Simulation summary

At the DFT (r2SCAN) level, GaCr<sub>2</sub>VB<sub>4</sub> (Pmmm, No. 47) shows a N(E) within ~0.2 eV of E<sub>F</sub> of 0.447 states/eV per atom, an isotropic shear modulus μ (Hill approximation) of 157.5 GPa, a Young's modulus (Voigt–Reuss–Hill average) of 392.7 GPa, a Poisson's ratio (Voigt–Reuss–Hill average) of 0.246, a polycrystalline longitudinal elastic wave velocity v<sub>l</sub> of 8.581 km/s and a shear sound speed (polycrystalline) of 4.977 km/s.
At the DFT (r2SCAN) level, Cu<sub>2</sub>SiSe<sub>3</sub> (Cc, No. 9) shows an optical transition energy (median) of 3.841 eV and a ΔE relative to the Imm2 configuration of -8.114 meV atom⁻¹.
At the DSH level, C4H4N6S2 (C2/c) (at 8 GPa) shows a theoretical E<sub>g</sub>^dir of 5.806 eV.
At the SCAN level, Ta<sub>2</sub>NiCo<sub>6</sub>Si<sub>2</sub> (P3m1, No. 156) shows a N(E) within ~0.4 eV of E<sub>F</sub> of 0.806 states/eV per atom.
According to DFT (LDA), CuPt<sub>5</sub> (P-62m, No. 189) (remark: doubtful: it includes the strain energy of another functional's geometry) has a formation energy from the elements of 0.04 eV per atom.
According to MS1, K<sub>2</sub>Te<sub>5</sub> (C2/m, No. 12) has a formation energy from the elements of -0.60 eV per atom.
At the vdW-DF-cx level, PdCuCoY<sub>4</sub> (P2/m, No. 10) (remark: doubtful: it includes the strain energy of another functional's geometry) shows a formation energy from the elements of -0.30 eV per atom.
According to rVV10, PbGeBr4 (C2/m) has a K<sub>0</sub> of 20 GPa.